Calculated properties

Crystal & System & Theory & Remark & O 1s XPS binding energy referred to the vacuum level of the surface before adsorption and calibrated to a single measured peak [eV] & O 1s CLS relative to the substrate component [eV] & O 1s XPS shift due to initial-state effects, measured from the substrate's own peak [eV] & Final-state relaxation term in BE(O 1s) − BE(substrate O 1s) [eV] \\
\hline
amorphous SiO2 with 4.1 Si-CH3 per nm² & O atom (bonded to C and Hf; one of 3 alike) of intact adsorbed Hf(OMe)4, coverage 0.69 per nm² & r2SCAN ΔSCF on r2SCAN+rVV10 geometries & its lab check passed, but had no case like this; one small patch, and a learned potential made the glass & 536.48 & -0.85 & -0.35 & -0.50 \\